{"formula": "rearranged form of amorphous Al2O3 with F", "case": "one impact of a neutral 50 eV Ar atom, incident along the normal, aimed at a point 0.1 Å from the highest atom, which is F, on a line that passes 0.07 Å from F 1.3 Å above the top and 0.98 Å from Al at the top, slab at 0 K", "xc": "r2SCAN molecular dynamics", "remark": "not checked against measurements; one trajectory, not a mean; a learned potential made the glass", "final translational energy E_f of scattered Ar [eV]": 1.06, "energy ratio E1/E0 of the scattered Ar projectile [%]": 2.1, "exit angle of the scattered Ar from the surface normal [degrees]": 29, "Ar scattering angle on reflection (0 = undeflected) [degrees]": 151}
{"formula": "structurally rearranged amorphous Si₃N₄ surface bearing NH₂ and NH groups", "case": "one impact of a neutral 50 eV Ar atom, 75° off-normal incidence, trajectory 0.93 Å from H 0.8 Å beneath the top and 1.55 Å from N 1.4 Å beneath the top, 0 K substrate", "xc": "r2SCAN molecular dynamics", "remark": "not checked against measurements; one trajectory, not a mean; a learned potential made the glass", "final translational energy E_f of scattered Ar [eV]": 41.56, "energy ratio E1/E0 of the scattered Ar projectile [%]": 83.1, "exit angle of the scattered Ar from the surface normal [degrees]": 80, "Ar scattering angle on reflection (0 = undeflected) [degrees]": 25}
{"formula": "(100) face of TiN with no adsorbed species", "case": "one impact of a neutral 15 eV Ar atom, incident along the normal, aimed at a point 0.1 Å from the highest Ti atom, on a line that passes 0.10 Å from Ti 0.2 Å below the top and 0.10 Å from N 2.2 Å below the top, slab at 0 K", "xc": "r2SCAN molecular dynamics", "remark": "not checked against measurements; one trajectory, not a mean", "final translational energy E_f of scattered Ar [eV]": 2.61, "energy ratio E1/E0 of the scattered Ar projectile [%]": 17.4, "exit angle of the scattered Ar from the surface normal [degrees]": 4, "Ar scattering angle on reflection (0 = undeflected) [degrees]": 176}
{"formula": "bare monoclinic HfO2(-111)", "case": "one impact of a neutral 50 eV Ar atom, incident at 30° from the normal, on a line that passes 0.55 Å from Hf 1.2 Å below the top and 1.68 Å from O 0.6 Å below the top, slab at 0 K", "xc": "r2SCAN molecular dynamics", "remark": "not checked against measurements; one trajectory, not a mean", "final translational energy E_f of scattered Ar [eV]": 23.87, "energy ratio E1/E0 of the scattered Ar projectile [%]": 47.7, "exit angle of the scattered Ar from the surface normal [degrees]": 34, "Ar scattering angle on reflection (0 = undeflected) [degrees]": 126}
{"formula": "α-SiO₂(0001) (quartz) with 9.7 geminal Si–OH per nm²", "case": "one impact of a neutral 50 eV Ar atom, incident along the normal, aimed at a point 0.1 Å from the highest Si atom, on a line that passes 1.36 Å from O at the top and 1.42 Å from O 0.2 Å below the top, slab at 0 K", "xc": "r2SCAN molecular dynamics", "remark": "not checked against measurements; the total energy wasn't well conserved; one trajectory, not a mean", "final translational energy E_f of scattered Ar [eV]": 1.56, "energy ratio E1/E0 of the scattered Ar projectile [%]": 3.1}